DFT results

crystal, symmetry, case, theory, result
Hg5 K6 O8, C2/m, -, r2SCAN meta-GGA, calculated VBM–CBM gap 2.28 eV
Lu1 O4 Sb1, C2/c, -, r2SCAN meta-GGA, ΔE_f -2.56 eV/atom
Rb2ThF6, P-62m, -, r2SCAN meta-GGA, G-modulus 20 GPa; E 54 GPa
Ag2 Cr1 Rb2 S4, Ibam, "double counting: following, kelvin: 600", "PBEsol+DMFT at 600 K, paramagnetic", "paramagnetic bandgap E_g calculated with DMFT 0.3 eV; largest long-time local moment (z component, paramagnetic DMFT) 2.1 Bohr magnetons; maximum instantaneous local moment along a single axis (DMFT) 2.57 Bohr magnetons"